{"formula": "perovskite modification of BaTiO3", "case": "(111) film biaxially strained by 0%, R3m structure, pseudo-cubic cell with a ≤ b ≤ c, single domain, clamped at constant strain, 0 K", "xc": "LDA", "remark": "the same calculation in r2SCAN+rVV10 missed its lab check; functionals give different space groups; seems to include a switch that may be irreversible; the cell is polar, so this may be a frozen ferroelectric's response", "relative permittivity normal to the film between −1 and +1 MV/cm": 202, "out-of-plane induced polarization at 1 MV/cm (stiffer sense) [μC/cm²]": 11.56, "energy stored per unit volume at a through-thickness field of 1 MV/cm of the stiffer polarity [J/cm³]": 6.66}